Calculated properties

Compound & Space group & System & Theory & Minimum B-Ni distance [Å] & d(B–V_Si) with the vacancy at the nearest ideal Si site [Å] \\
\hline
Ni$_2$Si & Pnma, no. 62 & B at a vacancy trap on the Ni sublattice, minimum-energy V_Ni site, B neighbors: 8 Ni, one Si relocated to give Si_Ni + V_Si & DFT-r2SCAN & 2.00 & 0.36 \\